{"compound": "Y6PdCu5", "space_group": "Cmmm", "system": "(010) surface, 21.8 Å film", "method": "HISS", "remark": "doubtful: it includes the strain energy of another functional's geometry", "surface energy [J/m²]": 1.16}
{"compound": "Ti₄VGa₅ (110)", "space_group": "P4/mmm, No. 123", "system": "film thickness 3.9 Å", "method": "HSE06", "remark": "doubtful: it includes the strain energy of another functional's geometry", "surface energy [J/m²]": 1.36}
{"compound": "wolframite nickel(II) tungstate (110)", "system": "film thickness 10.6 Å", "method": "PBEsol", "remark": "not the ground state", "surface energy [J/m²]": 0.84}
{"compound": "Ru4RhAl5", "space_group": "P4/mmm", "system": "(101) surface, 8.7 Å film", "method": "HSE12s+SOC", "remark": "doubtful: it includes the strain energy of another functional's geometry", "surface energy [J/m²]": 2.70}
{"compound": "Hf₆FeNi (100)", "space_group": "I4/mmm, No. 139", "system": "film thickness 6.7 Å", "method": "PET-OMat-S (machine-learned potential)", "surface energy [J/m²]": 1.57}
{"compound": "Zr₅S₂ (001)", "space_group": "C2/c, No. 15", "system": "film thickness 12.7 Å", "method": "r²SCAN+SOC", "remark": "doubtful: it includes the strain energy of another functional's geometry", "surface energy [J/m²]": 1.68}
{"compound": "Pt₃Pd₂Ga (010)", "space_group": "C2/m, No. 12", "system": "film thickness 12.5 Å", "method": "PBEsol", "surface energy [J/m²]": 1.96}
{"compound": "Mn2Fe", "space_group": "C2/m", "system": "(100) surface, 8.6 Å film", "method": "PBEsol", "remark": "doubtful", "surface energy [J/m²]": 3.69}
{"compound": "Mg₄IrRhGe₂ (11-20)", "space_group": "P-6m2, No. 187", "system": "film thickness 6.4 Å", "method": "PBEsol", "surface energy [J/m²]": 1.29}
{"compound": "UPtGe", "space_group": "Imm2", "system": "(100) surface, 8.7 Å film", "method": "PBEsol", "surface energy [J/m²]": 1.69}
{"compound": "Ni₈Te (001)", "space_group": "I4/mmm, No. 139", "system": "film thickness 5.4 Å", "method": "SevenNet-0 (machine-learned potential)", "surface energy [J/m²]": 1.50}
{"compound": "BaCdO₂ (001)", "space_group": "Pnma, No. 62", "system": "film thickness 11.9 Å", "method": "SevenNet-l3i5 (machine-learned potential)", "surface energy [J/m²]": 0.69}
{"compound": "TaGeSb (100)", "space_group": "P4/nmm, No. 129", "system": "film thickness 5.6 Å", "method": "r²SCAN+SOC", "remark": "doubtful: it includes the strain energy of another functional's geometry", "surface energy [J/m²]": 1.63}
{"compound": "RbAgF2", "space_group": "R-3m", "system": "(11-20) surface, 12.3 Å film", "method": "HSEsol+SOC", "remark": "doubtful: it includes the strain energy of another functional's geometry", "surface energy [J/m²]": 0.15}
{"compound": "Mo₂RhNi (100)", "space_group": "I4/mmm, No. 139", "system": "film thickness 5.6 Å", "method": "PBEsol", "surface energy [J/m²]": 3.11}
{"compound": "NbFeGe", "space_group": "Pnma", "system": "(010) surface, 3.8 Å film", "method": "HSE06", "remark": "doubtful: it includes the strain energy of another functional's geometry", "surface energy [J/m²]": 2.31}
{"compound": "TiIr₂ (100)", "space_group": "Cmmm, No. 65", "system": "film thickness 3.8 Å", "method": "PET-MAD-S 1.6 (machine-learned potential)", "surface energy [J/m²]": 2.96}
{"compound": "BaMg₃ (110)", "space_group": "Fm-3m, No. 225", "system": "film thickness 22.0 Å", "method": "r²SCAN+SOC", "remark": "doubtful: it includes the strain energy of another functional's geometry", "surface energy [J/m²]": 0.52}
{"compound": "Ta₅Pt (010)", "space_group": "Cmmm, No. 65", "system": "film thickness 13.5 Å", "method": "HSE06", "remark": "doubtful: it includes the strain energy of another functional's geometry", "surface energy [J/m²]": 3.18}
{"compound": "CaCuSb", "space_group": "P63/mmc", "system": "(11-20) surface, 4.4 Å film", "method": "MACE-MPA-0 (machine-learned potential)", "surface energy [J/m²]": 0.80}
{"compound": "MgSc2Se", "space_group": "R-3m", "system": "(11-20) surface, 9.0 Å film", "method": "PET-OMat-S (machine-learned potential)", "surface energy [J/m²]": 0.83}
{"compound": "CaRhIrSn₂ (100)", "space_group": "P4/nmm, No. 129", "system": "film thickness 6.6 Å", "method": "LDA", "remark": "doubtful: it includes the strain energy of another functional's geometry", "surface energy [J/m²]": 1.27}
{"compound": "NaTaN2", "space_group": "I-42d", "system": "(110) surface, 11.3 Å film", "method": "HSE06", "surface energy [J/m²]": 1.95}
{"compound": "BaCu₄P₂ (110)", "space_group": "C2/m, No. 12", "system": "film thickness 11.4 Å", "method": "PET-OMat-S (machine-learned potential)", "surface energy [J/m²]": 0.80}